* Sc3Ga5O12 (P-1): the study of doping limits (r2SCAN, against HSE06's band edges) p-type Fermi-level pinning energy above the valence-band maximum 1.02 eV, n-type pinning energy below the CBM 0.04 eV
* Ga₅As₃Te₃ (Pc): the study of doping limits (r2SCAN+rVV10, against HSE06's band edges) p-type Fermi-level pinning energy above the valence-band maximum -0.38 eV, n-type pinning energy below the CBM 0.08 eV, larger of the n-type and p-type doping limits 0.08 eV
* copper magnesium tin selenide (I4̄2m): the study of doping limits (r2SCAN, against HSE06's band edges) p-type Fermi-level pinning energy above the valence-band maximum 0.20 eV, n-type pinning energy below the CBM 0.25 eV
* orthorhombic Sb2Se3 (Pnma): the study of doping limits (r2SCAN+rVV10, against HSE06's band edges) p-type Fermi-level pinning energy above the valence-band maximum 0.09 eV, n-type pinning energy below the CBM 0.33 eV